Calculated properties

compound & symmetry & system & method & remark & result \\
\hline
c-Si & - & defect pair of Sb on a lattice site and interstitial N, charge +2, Cs symmetry, local vibrational mode: the highest of 2, mainly a stretch of Si-N & r2SCAN & - & ν_harm(¹⁵N) − ν_harm(¹⁴N) for isotopic substitution of the defect N -21.4 1/cm; isotopic shift Δν in the harmonic approximation (³⁰Si relative to ²⁸Si at a site 1.70 Å from the N of the defect) -6.8 1/cm \\
4H-SiC & P63mc & defect pair of a C-on-Si antisite and interstitial O, 4H polytype, charge 0, C1 symmetry, local vibrational mode: the 5th highest of 6, in a phonon gap & r2SCAN & its lab check passed, but had no case like this & ν_harm(¹⁸O) − ν_harm(¹⁶O) for isotopic substitution of the defect O -1.1 1/cm; ¹²C→¹³C isotope shift of the harmonic frequency for the defect's C atom -4.0 1/cm \\
alpha-quartz SiO2 & - & Si interstitial, charge +2, C1 symmetry, local vibrational mode: the 2nd highest of 3 found about its light atoms, mostly of atoms other than the defect's Si, in a phonon gap & r2SCAN & its lab check passed, but had no case like this; further local modes may be missing & ²⁸Si→³⁰Si isotope shift of the harmonic frequency for the defect's Si atom -2.1 1/cm \\